Q: What does PET-OMat-S (machine-learned potential) give for Cu2Fe2Te3S (C2) (remark: not the ground state; doubtful: the cells may differ in a second way, such as a distortion that only some of them made, so their differences needn't come from the stated change)?
A: The lowest optical phonon at the zone centre (negative if imaginary) is 54.68 cm⁻¹.

Q: What does PET-OMAD-S+D3(BJ) (machine-learned potential) give for Lu2Sc2S4BrCl3 (Fmm2)?
A: The formation energy is -2.1 eV/atom.

Task: estimate the r2SCAN meta-GGA result for Au2Ba2Sn (Immm).
Answer: lattice constant a 4.836 Å, lattice constant b 6.572 Å, lattice constant c 9.604 Å, density 8.566 g/cm³, mean distance to the nearest neighbour 3.119 Å and shortest distance from Ba to its first shell of neighbours 3.384 Å

Task: estimate the r2SCAN meta-GGA result for IrPdSi2 (Pmn21).
Answer: electron-phonon coupling constant λ 0.495 and electrons' mean free path at 300 K 5.386 nm